DFT results

* Mg3VO4 (space group Pm-3m, cubic): DD-r2SCANH calculated widest gap near the Fermi level 3.676 eV, calculated gap between filled and empty levels 3.676 eV, largest spin moment on one atom 2.626 μB
* Ga2Ge2O7 (010) (space group P21/c, monoclinic), 9.7 Å thick film: r2SCAN meta-GGA ionization potential 8.14 eV
* Tc2P3 (100) (space group C2/m, monoclinic), 15.3 Å thick film: HSE06 hybrid DFT (remark: doubtful: it includes the strain energy of another functional's geometry) surface energy 1.51 J/m²
* La2Pd4GaAs3 (space group P-4m2, tetragonal), neutral Ga_La, 30-atom cell, chemical potentials of the pure elements: DFT (PBEsol) formation energy 4.13 eV
* Ti5MoCu2 (100) (space group I4/mmm, tetragonal), 8.9 Å thick film: HSE06 hybrid DFT (remark: doubtful: it includes the strain energy of another functional's geometry) surface energy 2.02 J/m²
* Ca2ZnGa7 (space group P-4m2), neutral Zn-on-Ga antisite (site 1 of 5), 30-atom cell, from the pure elements: r2SCAN meta-GGA formation energy 0.00 eV
* RuCo2Ag (space group P3m1): DFT (PBEsol) longitudinal speed of sound in a polycrystal 5.474 km/s, transverse speed of sound in a polycrystal 2.774 km/s, elastic Debye temperature 395.5 K
* TaCoAl2 (110) (space group P4/mmm, tetragonal), 10.0 Å thick film: r2SCAN meta-GGA surface energy 2.19 J/m²
* SrZnSb2 (space group P4/nmm, tetragonal), K_Sr, 1 of 8 replaced: r2SCAN meta-GGA density of states within about 0.4 eV of the Fermi level 0.188 states/eV per atom
* Nb3WMo4 (space group P4/mmm, tetragonal): r2SCAN meta-GGA density of states within about 0.4 eV of the Fermi level 0.558 states/eV per atom
* CrAl (space group Pnma, orthorhombic), Co_Cr (next to 8 Al and 6 Cr), 1 of 16 replaced: DFT (PBEsol) (remark: doubtful) lattice constant a 8.466 Å, lattice constant b 4.141 Å, lattice constant c 5.792 Å, mean distance from the doped site to its 14 nearest neighbours 2.711 Å, change in volume per atom 0.638 %
* ordered Si0.5Ge0.5 (space group P63mc, hexagonal), neutral V_Si (site 2 of 3), 36-site supercell: DFT (PBEsol) calculated gap between filled and empty levels 0.000 eV
* U2O2Te (101) (space group I4/mmm, tetragonal), 7.4 Å thick film: DFT (PBEsol) (remark: doubtful) density of states within about 0.2 eV of the Fermi level 2.092 states/eV per atom, spin polarisation near the Fermi level 96.84 %
* VMo4 (space group R-3m, rhombohedral): DFT (PBEsol) (remark: without LO-TO splitting) highest zone-center phonon frequency 272 cm⁻¹
* Mg3YZn3 (0001) (space group P63/m, hexagonal), 9.1 Å thick film: DFT-LDA (remark: doubtful) density of states within about 0.2 eV of the Fermi level 0.700 states/eV per atom
* Ta2RuNiSn2 (space group I-42d, tetragonal), Os_Ru, 1 of 4 replaced: WC (remark: doubtful: it includes the strain energy of another functional's geometry) substitution energy 0.32 eV